Calculations on ordered Mg0.5Zn0.5S0.75Se0.25 (Pm, no. 6) (+0.8% uniaxial strain along [010]) with GGA-PBEsol yield a lowest optical phonon at the zone centre (negative if imaginary) of 63.10 cm⁻¹, a mean electronic relative permittivity of 5.258 and a long-wavelength refractive index (mean over directions) of 2.293. With HSE06+D3, we obtain for yttrium vanadium sulfide (YVS4) (P-1, no. 2) (at 1 GPa) a lowest optical phonon at the zone centre (negative if imaginary) of 81.33 cm⁻¹.